First-principles data

When rhombohedral Zr3TeSe2 (space group R32, rhombohedral) is calculated with r2SCAN, the G_VRH is 69.07 GPa, the E_VRH is 172.4 GPa, the ZrTe–ZrSe mixing energy (P-6m2 endmembers as reference) is 48.34 meV/atom, the ν_VRH is 0.248, the longitudinal acoustic velocity (polycrystalline average) is 5.361 km/s and the transverse acoustic velocity vT in polycrystalline form is 3.103 km/s.